crystal & system & functional & remark & result \\
\hline
amorphous In-Ga-Zn oxide (In:Ga:Zn = 2:1:2) & Zn atom (bonded to 4 O; 3.48 Å from the defect) at interstitial H (charge -1; as H on metal; nearest metals Zn at 1.6 Å, In at 1.9 Å, Ga at 3.4 Å, Zn at 3.5 Å and Zn at 3.5 Å) & DFT (r2SCAN) & such values missed their lab check; a learned potential made the glass; usually not the lowest form at this charge & quadrupole coupling C_Q of ⁶⁷Zn 18.6 MHz; field-gradient asymmetry η 0.58 \\
otherwise H-covered Si(001)-2×1 & band of the antisymmetric deformation of SiH3 bonded to Si (4 modes per cell) at the reacting site after the step Si2H6(g) → SiH3* + SiH3* (at the two atoms of one dimer (bare Si and bare Si)), 2.4 nm² cell & DFT (PBEsol) & not checked against measurements; the product may have lower forms & infrared intensity (per cell, field normal to the surface) 3.2 km/mol \\